Simulation summary

Task: estimate the LC-ωPBE-D3(BJ)/SMD//B3LYP-D4 result for the aqueous cleavage of the Si-H bond of Si-H at a corner of a ten-atom cage cut from silicon and capped with H, as on a (111) face (a cluster model of silicon) by water (helped by H3PO4) (adduct-free direct alternative to the lowest reaction path identified, at 1 M etchant with 3 more explicit waters) (remark: this method missed its lab check).
Answer: Δ‡G at 25 °C (greatest increase from the reactants or any preceding local minimum) 166.4 kJ mol⁻¹

Q: What does PBE0-D3(BJ)/SMD//B3LYP-D4 give for H3O⁺-assisted cleavage of the Si–Ge bond by HF in water for the Si(OH)3-GeH3 cluster model of SiGe (with 3 extra water molecules treated explicitly, 1 mol L⁻¹ preassembled etchant, via an associative pathway) (remark: this method missed its lab check; ωB97M-V's barriers for Ge and SiGe are far above those from measured etch rates)?
A: The Δ‡G at 25 °C (greatest increase from the reactants or any preceding local minimum) is 78.3 kJ mol⁻¹ and the per-bond log10 TST rate (rate in s⁻¹) for 1 M preassociated etchant at T = 25 °C is -0.9.

Task: estimate the ωB97M-V/C-PCM//B3LYP-D4 result for the aqueous cleavage of the Si-H bond of Si-H on the dimer of a nine-atom cage cut from Si(100) and capped with H (a cluster model of silicon) by NH2O⁻ (3 additional explicit H₂O, etchant at 1 mol L⁻¹, alternative pathway (associative) rather than the lowest found) (remark: this method missed its lab check).
Answer: Δ‡G at 25 °C (greatest increase from the reactants or any preceding local minimum) 70.0 kJ mol⁻¹

Q: What does LC-ωPBE-D3(BJ)/SMD//B3LYP-D4 give for neutral aqueous hydrolysis of GeH2(SiH3)–SiH3 (a cluster mimicking SiGe) at the Ge–Si bond (pure water, 4 explicit water molecules added, direct reaction, no adduct formed) (remark: this method missed its lab check; a structure keeps a stray imaginary mode; ωB97M-V's barriers for Ge and SiGe are far above those from measured etch rates)?
A: The Δ‡G at 25 °C (greatest increase from the reactants or any preceding local minimum) is 209.0 kJ mol⁻¹ and the per-bond log10 TST rate (rate in s⁻¹) in water alone at T = 25 °C is -23.8.

Q: What does r2SCAN-D4/SMD//B3LYP-D4 give for HF2⁻ attack on SiH(SiH3)2-H (a cluster representing silicon) with Si–H cleavage in water (1 further explicit water, etchant at 1 mol/L, associative path) (remark: this method missed its lab check; rough, as its top isn't a saddle; with so few waters the barrier may be far off)?
A: The Δ‡G at 25 °C (greatest increase from the reactants or any preceding local minimum) is 73.2 kJ mol⁻¹ and the per-bond log10 TST rate (rate in s⁻¹) for 1 M etchant at T = 25 °C is 0.0.

Task: estimate the PBE0-D3(BJ)/SMD//B3LYP-D4 result for the aqueous cleavage of the Si-O bond of Si(OH)3-OSi(OSiH3)3 (a cluster model of SiO2) by HF2⁻ (3 further explicit waters, etchant at 1 mol/L, associative path) (remark: this method missed its lab check).
Answer: Δ‡G at 25 °C (greatest increase from the reactants or any preceding local minimum) 56.1 kJ mol⁻¹ and per-bond log10 TST rate (rate in s⁻¹) for 1 M etchant at T = 25 °C 3.0

Task: estimate the ωB97M-V/SMD//B3LYP-D4 result for aqueous-phase scission of the titanium–oxygen bond in Ti(OH)F2-OTi(OH)3 (a molecular model for TiO2) by the F⁻ ion (1 M etchant, 3 extra explicit solvent waters, competing path to the lowest found, bond from metal to incoming group forms first) (remark: this method missed its lab check; rough, as a constrained structure stands in for a saddle; the metal has fewer neighbors than in many solids, so may react far more easily than its film; the metal may hold too few waters; ωB97M-V's barriers on metals are below measured ones; forms with a further bridge, which can be much lower, were left out).
Answer: Δ‡G at 25 °C (greatest increase from the reactants or any preceding local minimum) 44.2 kJ mol⁻¹

Task: estimate the r2SCAN-D4/SMD//B3LYP-D4 result for H2PO4⁻ attack on a Si(OSiH3)2(OH)-OH cluster representing SiO2 with Si–O bond rupture in aqueous medium (3 additional explicit H₂O, etchant at 1 mol L⁻¹, associative reaction path) (remark: this method missed its lab check).
Answer: Δ‡G at 25 °C (greatest increase from the reactants or any preceding local minimum) 42.6 kJ mol⁻¹ and per-bond log10 TST rate (rate in s⁻¹) for 1 M etchant at T = 25 °C 5.3

Task: estimate the ωB97M-V/SMD//B3LYP-D4 result for the two-HF pathway for Si–N cleavage in the Si(CH3)2(NH2)-NHSiH3 model of SiCN in aqueous solution (with 3 extra water molecules treated explicitly, 1 mol L⁻¹ preassembled etchant, via an associative pathway) (remark: this method missed its lab check; ωB97M-V's Si-N barriers are far below those from measured etch rates).
Answer: Δ‡G at 25 °C (greatest increase from the reactants or any preceding local minimum) 33.4 kJ mol⁻¹ and per-bond log10 TST rate (rate in s⁻¹) for 1 M preassociated etchant at T = 25 °C 6.9

Q: What does PBE0-D3(BJ)/SMD//B3LYP-D4 give for the aqueous cleavage of the Si-O bond of Si(CH2OH)(OH)2-OSiH3 (a cluster model of a low-k film or a silane's monolayer) by H3PO4 (3 additional explicit H₂O, etchant at 1 mol L⁻¹, alternative pathway (associative) rather than the lowest found) (remark: this method missed its lab check)?
A: The Δ‡G at 25 °C (greatest increase from the reactants or any preceding local minimum) is 67.4 kJ mol⁻¹.

Q: What does ωB97M-V/SMD//B3LYP-D4 give for hydrolytic Si–N scission by the acid H3O⁺(aq) in a Si(NH2)3-NH2 cluster representing silicon nitride (4 additional explicit H₂O, etchant at 1 mol L⁻¹, alternative pathway (associative) rather than the lowest found) (remark: this method missed its lab check; a structure keeps a stray imaginary mode; ωB97M-V's Si-N barriers are far below those from measured etch rates)?
A: The Δ‡G at 25 °C (greatest increase from the reactants or any preceding local minimum) is 37.9 kJ mol⁻¹.

Task: estimate the PBE0-D3(BJ)/SMD//B3LYP-D4 result for H3O⁺-assisted cleavage of the Si–Ge bond by HF in water for the SiH2(OH)-GeH3 cluster model of SiGe (with 3 extra water molecules treated explicitly, 1 mol L⁻¹ preassembled etchant, via an associative pathway) (remark: this method missed its lab check; ωB97M-V's barriers for Ge and SiGe are far above those from measured etch rates).
Answer: Δ‡G at 25 °C (greatest increase from the reactants or any preceding local minimum) 89.6 kJ mol⁻¹ and per-bond log10 TST rate (rate in s⁻¹) for 1 M preassociated etchant at T = 25 °C -2.9

Task: estimate the LC-ωPBE-D3(BJ)/SMD//B3LYP-D4 result for the aqueous oxidation of the Si-Si bond of SiH-Si at a corner of a ten-atom cage cut from silicon and capped with H, as on a (111) face (a cluster model of silicon) by H2O2 with NH3 (3 further explicit waters, etchant at 1 mol/L, its parts already together, multistep oxidation) (remark: this method missed its lab check).
Answer: Δ‡G at 25 °C (greatest increase from the reactants or any preceding local minimum) 95.8 kJ mol⁻¹ and per-bond log10 TST rate (rate in s⁻¹) for 1 M preassociated etchant at T = 25 °C -4.0

Task: estimate the ωB97M-V/SMD//B3LYP-D4 result for Si–Si bond scission by OH⁻ in water for the silicon model cluster SiH(SiH3)F–SiH3 (3 additional explicit H₂O, etchant at 1 mol L⁻¹, associative reaction path) (remark: this method missed its lab check).
Answer: Δ‡G at 25 °C (greatest increase from the reactants or any preceding local minimum) 30.0 kJ mol⁻¹, per-bond log10 TST rate (rate in s⁻¹) for 1 M etchant at T = 25 °C 7.5 and dilute-limit log k at 25 °C (k = second-order Eyring rate constant per bond in M⁻¹ s⁻¹) 7.5

Q: What does ωB97M-V/SMD//B3LYP-D4 give for the aqueous cleavage of the Ge-Ge bond of Ge(OH)-Ge at a corner of a ten-atom cage cut from germanium and capped with H, as on a (111) face (a cluster model of germanium) by OH⁻ (3 further explicit waters, etchant at 1 mol/L, direct path with no adduct) (remark: this method missed its lab check; ωB97M-V's barriers for Ge and SiGe are far above those from measured etch rates)?
A: The Δ‡G at 25 °C (greatest increase from the reactants or any preceding local minimum) is 93.8 kJ mol⁻¹, the per-bond log10 TST rate (rate in s⁻¹) for 1 M etchant at T = 25 °C is -3.6 and the dilute-limit log k at 25 °C (k = second-order Eyring rate constant per bond in M⁻¹ s⁻¹) is -3.6.

Task: estimate the DLPNO-CCSD(T)/CBS//B3LYP-D4 plus ωB97M-V/SMD solvation result for the aqueous cleavage of the Si-O bond of SiF3-OSi(OH)3 (a cluster model of SiO2) by HF (1 further explicit water, etchant at 1 mol/L, an alternative to the lowest path found, associative path) (remark: this method missed its lab check; a structure keeps a stray imaginary mode).
Answer: Δ‡G at 25 °C (greatest increase from the reactants or any preceding local minimum) 52.1 kJ mol⁻¹

Task: estimate the PBE0-D3(BJ)/SMD//B3LYP-D4 result for oxidation by aqueous ClO⁻ of the Ge–Ge bond in germanium modeled as a Ge(OH)3–GeH3 cluster (3 additional explicit water molecules, 1 M etchant, single-step oxidation) (remark: this method missed its lab check; only the oxidant's O transfer was searched, and its Cl transfer may be much faster; ωB97M-V's barriers for Ge and SiGe are far above those from measured etch rates).
Answer: Δ‡G at 25 °C (greatest increase from the reactants or any preceding local minimum) 67.6 kJ mol⁻¹ and per-bond log10 TST rate (rate in s⁻¹) for 1 M etchant at T = 25 °C 1.0

Q: What does r2SCAN-D4/SMD//B3LYP-D4 give for the wet-etch step in which HF2⁻(aq) breaks the Si-Si bond of SiF3-Si(SiH3)2GeH3 (cluster model of SiGe) (3 additional explicit H₂O, etchant at 1 mol L⁻¹, associative reaction path) (remark: this method missed its lab check)?
A: The Δ‡G at 25 °C (greatest increase from the reactants or any preceding local minimum) is 26.7 kJ mol⁻¹ and the per-bond log10 TST rate (rate in s⁻¹) for 1 M etchant at T = 25 °C is 8.1.

Task: estimate the LC-ωPBE-D3(BJ)/SMD//B3LYP-D4 result for Ti–O bond cleavage in Ti(OH)3-OTi(OH)3 (a cluster model of TiO2) by H3PO4 in aqueous solution (no further explicit waters, etchant at 1 mol/L, a path on which the metal first binds the new group) (remark: this method missed its lab check; the metal has fewer neighbors than in many solids, so may react far more easily than its film; the metal may hold too few waters; ωB97M-V's barriers on metals are below measured ones; forms with a further bridge, which can be much lower, were left out).
Answer: Δ‡G at 25 °C (greatest increase from the reactants or any preceding local minimum) 51.3 kJ mol⁻¹ and per-bond log10 TST rate (rate in s⁻¹) for 1 M etchant at T = 25 °C 3.8

Q: What does ωB97M-V/C-PCM//B3LYP-D4 give for F⁻-induced Si-N bond rupture with NH4⁺ present in the Si(CH3)(OH)2-NHSiH3 cluster model of SiCN in aqueous media (with 3 extra water molecules treated explicitly, 1 mol L⁻¹ preassembled etchant, via an associative pathway) (remark: this method missed its lab check; ωB97M-V's Si-N barriers are far below those from measured etch rates)?
A: The Δ‡G at 25 °C (greatest increase from the reactants or any preceding local minimum) is 63.4 kJ mol⁻¹ and the per-bond log10 TST rate (rate in s⁻¹) for 1 M preassociated etchant at T = 25 °C is 1.7.

Task: estimate the ωB97M-V/C-PCM//B3LYP-D4 result for the aqueous-phase hydrolysis of the Zr-O linkage by H3O⁺ in the Zr(OH)3-OZr(OH)3 cluster representing ZrO2 (1 further explicit water, etchant at 1 mol/L, hydrolysis) (remark: this method missed its lab check; a structure keeps a stray imaginary mode; the metal has fewer neighbors than in many solids, so may react far more easily than its film; the metal may hold too few waters; with so few waters the barrier may be far off; ωB97M-V's barriers on metals are below measured ones; forms with a further bridge, which can be much lower, were left out).
Answer: Δ‡G at 25 °C (greatest increase from the reactants or any preceding local minimum) 74.9 kJ mol⁻¹ and per-bond log10 TST rate (rate in s⁻¹) for 1 M etchant at T = 25 °C -0.3

Q: What does LC-ωPBE-D3(BJ)/SMD//B3LYP-D4 give for Si-Si bond cleavage in Si(SiH3)2(OH)-SiH3 (a cluster model of silicon) by NH3 in aqueous solution (adduct-free direct alternative to the lowest reaction path identified, at 1 M etchant with 3 more explicit waters) (remark: this method missed its lab check)?
A: The Δ‡G at 25 °C (greatest increase from the reactants or any preceding local minimum) is 132.3 kJ mol⁻¹.

Task: estimate the ωB97M-V/SMD//B3LYP-D4 result for Sc–O bond cleavage in Sc(OH)2(H2O)-OSc(OH)2(H2O) (a cluster model of Sc2O3) by HF in aqueous solution (1 M etchant, 3 more waters treated explicitly, bond from the metal to the incoming group forms first) (remark: this method missed its lab check; the metal has fewer neighbors than in many solids, so may react far more easily than its film; the metal may hold too few waters; ωB97M-V's barriers on metals are below measured ones; forms with a further bridge, which can be much lower, were left out).
Answer: Δ‡G at 25 °C (greatest increase from the reactants or any preceding local minimum) 42.9 kJ mol⁻¹ and per-bond log10 TST rate (rate in s⁻¹) for 1 M etchant at T = 25 °C 5.3

Q: What does PBE0-D3(BJ)/SMD//B3LYP-D4 give for Si–O bond cleavage in Si(OH)3-OSiH3 (a cluster model of SiO2) by H3PO4 in aqueous solution (2 additional explicit H₂O, etchant at 1 mol L⁻¹, associative reaction path) (remark: this method missed its lab check)?
A: The Δ‡G at 25 °C (greatest increase from the reactants or any preceding local minimum) is 62.4 kJ mol⁻¹ and the per-bond log10 TST rate (rate in s⁻¹) for 1 M etchant at T = 25 °C is 1.9.